DFT results

We ran LDA on Sn4Si3Ge3 (Cm) (remark: doubtful: it includes the strain energy of another functional's geometry) and found that its E_mix (ref. Sn2Si3 and Sn2Ge3, both C2/m) is 8.307 meV/atom. When VSi2 (vanadium disilicide) (Fddd) ((100)-plane biaxial strain: -0.5%) is calculated with HSE (remark: without LO-TO splitting), the highest phonon wavenumber at q = 0 (without LO–TO splitting) is 515 cm⁻¹. When Ti2Pt2NiCuZn2 (P-4m2) is calculated with HSE, the formation energy from the elements is -0.62 eV atom⁻¹. We ran PET-OMat-S (machine-learned potential) on Al2In2PAs3 (C2/m) and found that its formation energy from the elements is -0.10 eV atom⁻¹.